DFT results

When La2FePd3As4 (P-4m2) is calculated with DFT-r2SCAN, the plasma energy ħω_p is 2.36 eV, the r.m.s. Fermi speed is 2.83 ×10⁵ m/s, the resistivity–mean free path product (ρλ) is 29.8 ×10⁻¹⁶ Ω m², the lowest free-carrier plasma energy is 1.60 eV, the highest plasma frequency ωp in any direction is 2.66 eV and the ρλ product along the best axis is 25.9 ×10⁻¹⁶ Ω m².